DFT results

[HSE] O vacancy with added F near the amorphous Al2O3/amorphous SiO2 interface, a-SiO2 side of interface 1, d = 1.7 Å (remark: one site in one model; includes a wider rearrangement of the stack; not checked against measurements): binding energy relative to interstitial F 4.7 Å into amorphous SiO2, bound positive, Fermi level at the amorphous Al2O3 conduction band edge = 0.25 eV